Calculated properties

| Compound | Symmetry | Case | Theory | Remark | Result | measured |
|---|---|---|---|---|---|---|
| monoclinic In4 La1 Rh2 Y1 | C2/m | at a pressure of 4.5 GPa | PBEsol | - | volume 20.8 A^3/atom | - |
| FeCo6Pd | Pmm2 | - | OFR2 | - | DOS within ~0.2 eV of EF 0.909 states/eV per atom; spin polarisation of the electronic states near the Fermi level -69.26 %; largest local spin magnetic moment μ_spin 2.735 Bohr magnetons | - |
| cubic Ce1 In1 Li2 | Fm3̄m | - | PBEsol | - | volume 20.5 A^3/atom | - |
| hexagonal Pu1 S1 | P6₃/mmc | initial structure: NiAs type | SevenNet-0 (machine-learned potential) | doubtful: it relaxed to a cell whose proportions differ from the given one's by over 8% | θD from elastic constants 194.7 K | - |
| monoclinic Ba1 O5 Pb1 Zr1 | C2/c | biaxial ε∥ = -0.5%, (100) plane | MACE-MPA-0 (machine-learned potential) | - | strain-induced change in total energy 0.491 meV/atom; avg. in-plane stress (+ = tension) -0.909 GPa | - |
| monoclinic Ge1 Mg1 O3 | P2₁/m | uniaxial strain ∥ [010]: +1.5% | HSE06+D3 | - | longest Ge bond length in the first coordination shell 1.783 Å; mean ε_trans -0.244 % | - |
| hexagonal Mo1 N4 Ti1 V2 | P6̄m2 | - | PBEsol | - | lowest optical phonon frequency at Γ (imaginary shown as negative) 164.7 cm^-1 | - |
| trigonal Ge1 La1 Nb1 O6 | P3̄1c | - | SevenNet-l3i5 (machine-learned potential) | - | lowest optical phonon frequency at Γ (imaginary shown as negative) 71.42 cm^-1 | - |
| tetragonal Cr4 Mg1 | I4/m | lattice fixed to that of Cr₄Al | r²SCAN | - | bulk modulus B 232 GPa | - |
| trigonal Al1 O3 Si1 | P3̄1m | - | r²SCAN | - | volume 10.7 A^3/atom | - |
| FePtPd3Ir3 | Pmm2 | - | GAM | - | net magnetization 0.56 μ_B/atom | - |
| triclinic C₁₈H₁₄O₂Se₂ | P1̄ | lattice fixed to that of C₁₈H₁₄O₂S₂ | sX-LDA | - | calculated energy band gap 0.82 eV | - |
| tetragonal ordered Hf₀.₅Ti₀.₅CoGe₂ | P4mm | - | PBEsol | - | second-order elastic constant C33 206.7 GPa; second-order elastic constant C44 96.63 GPa; Hill-averaged Poisson ratio 0.254; longitudinal wave velocity of the polycrystalline aggregate 5.335 km s⁻¹; polycrystalline shear wave velocity 3.065 km s⁻¹; θD from elastic constants 413.9 K | - |
| Ba2SiTeSe3 | P21/m | - | PET-MAD-S 1.6 (machine-learned potential) | - | formation energy from the elements -1.63 eV per atom | - |
| orthorhombic In1 S1 | Pnnm | uniaxial strain ∥ [001]: +1.5% | PBEsol | doubtful: it relaxed to a cell whose proportions differ from the given one's by over 8% | effective mass of electrons 0.24 mₑ | unstrained In1 S1 (orthorhombic, Pnnm): electron mass 0.4 m_e |
| trigonal Bi2 C1 F2 | P3̄m1 | - | RPA@r²SCAN | doubtful: it includes the strain energy of another functional's geometry | formation energy from the elements -0.57 eV per atom | - |